With optB88-vdW//rev-vdW-DF2, we obtain for the reaction Rh(CH2CHCHCH2)(Cp)* + O* → Rh(cyclo[CCHCHCHCH])(CH2CHCHCH2)* + OH* on Rh(211) precovered with 7.9 O per nm² (1.78 nm² cell) (remark: the same calculation in rev-vdW-DF2 missed its lab check on clean surfaces' barriers; the layer rearranges into a higher form than its reference, and a lower one may exist; the barrier may be too high, as the path starts above the reactants' lowest state; the surface itself rearranges) a ΔE‡ from the separately adsorbed reactants of 1.86 eV.
Calculations on the Langmuir–Hinshelwood step MoO2Br2* + H* → MoO2Br* + HBr* on the (321) surface of Mo precovered with 10.8 H per nm² (lateral cell area: 1.11 nm²) with optB88-vdW//rev-vdW-DF2 (remark: the same calculation in rev-vdW-DF2 missed its lab check on clean surfaces' barriers; it may split as it lands; a ligand has nearly left the adsorbed molecule; the layer rearranges into a higher form than its reference, and a lower one may exist; close to its periodic image, so may depend on the cell's size; the path's real top is probably higher; only an estimate, as no saddle converged) yield a ΔE‡ from the separately adsorbed reactants of 2.05 eV.
With RPBE//rev-vdW-DF2, we obtain for the reaction Ir(EtCp)(chd)* + O* → Ir(EtCp)* + cyclo[CH(O)CHCH2CH2CHCH]* on Ir(100) (chd: 1,3-cyclohexadiene) (remark: an adsorbed state has a lower form, perhaps behind a barrier; the path may rise further; only an estimate, as no saddle converged) a ΔE‡ from the separately adsorbed reactants of 2.06 eV.